Simulation summary

Task: estimate the r²SCAN result for MnFe₄CoRh₂ (P4mm, #99).
Answer: formation energy per atom -0.21 eV per atom

Q: What does GGA-PBEsol give for YB₂C₄ (Ibam, #72)?
A: The formation energy per atom is -0.25 eV per atom.

Task: estimate the r²SCAN result for DyRu₂Si₂ (I4/mmm, #139).
Answer: formation energy per atom -0.98 eV per atom

Task: estimate the r²SCAN result for Nb7S8 (P-6m2).
Answer: formation energy per atom -1.13 eV per atom

Q: What does r²SCAN give for ZrTe (P-6m2)?
A: The formation energy per atom is -1.04 eV per atom.

Q: What does r²SCAN give for CaZnHf₂O₆ (R3̄, #148)?
A: The formation energy per atom is -3.20 eV per atom.

Task: estimate the r²SCAN result for Hf₂SnO₆ (P4₂/mnm, #136).
Answer: formation energy per atom -3.11 eV per atom

Q: What does r²SCAN give for Nd2PtAl3 (R-3m)?
A: The formation energy per atom is -0.81 eV per atom.

Q: What does r²SCAN give for LuTc2GeC (Cmcm)?
A: The formation energy per atom is -0.43 eV per atom.

Q: What does r2SCAN+rVV10 give for V6CN2 (P312)?
A: The formation energy per atom is -0.97 eV per atom.

Q: What does r²SCAN give for TiTaRe2 (Fm-3m)?
A: The formation energy per atom is -0.51 eV per atom.

Task: estimate the r2SCAN+rVV10 result for Ta₄C₂N (P6₃/mmc, #194).
Answer: formation energy per atom -0.87 eV per atom

Task: estimate the r²SCAN result for SrGa₆Al₆O₁₉ (P6₃/mmc, #194).
Answer: formation energy per atom -2.76 eV per atom

Task: estimate the r²SCAN result for Th₂Hf₂Cu₂O (I4/mmm, #139).
Answer: formation energy per atom -0.83 eV per atom

Task: estimate the r²SCAN result for tetragonal double perovskite Ba₂YTaO₆.
Answer: formation energy per atom -3.48 eV per atom

Task: estimate the r²SCAN result for CdIn₃GeN₅ (C222₁, #20).
Answer: formation energy per atom -0.07 eV per atom

Q: What does r²SCAN give for YRh₆Ge₄ (P6̄m2, #187)?
A: The formation energy per atom is -0.78 eV per atom.

Task: estimate the r²SCAN result for Be2TeSe (I-42d).
Answer: formation energy per atom -0.67 eV per atom

Q: What does r²SCAN give for Hf₆PtAlSb (P6̄, #174)?
A: The formation energy per atom is -0.60 eV per atom.

Q: What does r2SCAN+rVV10 give for Ba2CdSiF2 (P63/mmc)?
A: The formation energy per atom is -2.29 eV per atom.

Task: estimate the r²SCAN result for La₃Ti₄O₁₂ (R3̄c, #167).
Answer: formation energy per atom -3.56 eV per atom

Q: What does GGA-PBEsol give for Ca₂PbHfO₆ (P2₁/c, #14)?
A: The formation energy per atom is -2.62 eV per atom.

Task: estimate the r²SCAN result for ZrNbGa₂Al₄ (P4mm, #99).
Answer: formation energy per atom -0.45 eV per atom

Task: estimate the r²SCAN result for TiVWB₆ (P6̄m2, #187).
Answer: formation energy per atom -0.68 eV per atom

Q: What does r²SCAN give for Pt₂InSn (P6̄m2, #187)?
A: The formation energy per atom is -0.62 eV per atom.

Q: What does r²SCAN give for Ta₂C (Fd3̄m, #227) (nonmagnetic calculation)?
A: The formation energy per atom is -0.51 eV per atom.
In the lab, Ta2C (hexagonal) shows a formation enthalpy of -202.9 kJ/mol (298 K).

Q: What does r²SCAN give for LiZr3O (Pm-3m)?
A: The formation energy per atom is -0.96 eV per atom.

Task: estimate the r2SCAN+rVV10 result for WTe₃O₁₂ (R3̄, #148).
Answer: formation energy per atom -1.31 eV per atom

Task: estimate the r²SCAN result for LiC9 (P6/mmm).
Answer: formation energy per atom -0.02 eV per atom

Task: estimate the r²SCAN result for LaNiC₂ (Amm2, #38).
Answer: formation energy per atom -0.34 eV per atom

Q: What does r²SCAN give for Ti4Ta9V5Ge6C12 (Cm)?
A: The formation energy per atom is -0.69 eV per atom.

Q: What does r²SCAN give for Sc4Ta2W2Co11 (R-3m)?
A: The formation energy per atom is -0.18 eV per atom.